First-principles data

formula, symmetry, system, theory, calculated bandgap [eV]
Sr₆IrO, P3̄1m, "under uniaxial strain of +1.6% in the [0001] direction, other dimensions fixed", HSE, 0.00